At the HSE06+D3 level, Ca2 Cl2 S1 in P-3m1, No. 164 shows a calculated Eg of 4.86 eV.

At the DFT-r2SCAN level, Al5P3Sb2 in R3m (-1.5% biaxial strain in the (10-10) plane) shows a calculated Eg of 0.27 eV.

According to DFT-HSE06, Br6 Cu1 Hf1 Li1 in R3, No. 146 has a calculated Eg of 3.07 eV.

At the DFT (LDA) level, Cs1 Na2 Rb1 S2 in P4mm, No. 99 shows an average volume per atom of 26.7 A^3/atom.

At the PBEsol+DMFT level, HfNbC in R3m shows a largest screened d-shell local moment in the paramagnetic phase of 0.097 Bohr magnetons, a largest instantaneous d-shell moment m_inst of 1.700 Bohr magnetons and a quasiparticle mass enhancement 1/Z of 1.060.

At the DFT-HSE06 level, Hf3 P4 Rh4 Ti1 in P-43m, No. 215 (using the Hf3TiRh4As4 cell parameters) shows a calculated Eg of 1.41 eV.

At the DFT-PBEsol level, Au2 Ba1 O4 in I4_1/a, No. 88 shows a lowest q = 0 optical phonon frequency ν_opt (minus sign if imaginary) of 85.60 1/cm, a Tr(κL)/3 at 300 K of 10.02 W m⁻¹ K⁻¹, an in-plane (⊥ c) lattice thermal conductivity at 300 K of 9.386 W m⁻¹ K⁻¹, a lattice thermal conductivity in the c direction at 300 K of 11.28 W m⁻¹ K⁻¹ and a direction-averaged lattice contribution to the thermal conductivity at 300 K with every element isotopically pure of 10.04 W m⁻¹ K⁻¹.

At the EAM (force field) level, D022 TaAl3 in I4/mmm (+1.5% shear strain between [100] and [001]) shows an energy difference ΔE with respect to the unstrained lattice of 0.395 meV per atom and a τ of 0.500 GPa.